Computed values

[r²SCAN] Si8GeC5Sn2 in P3m1, no. 156 (remark: doubtful: the cell and its end members may not have kept one structure): mixing enthalpy with respect to P3m1 Si4Ge3Sn and P3m1 Si4C3Sn = 17.68 meV/atom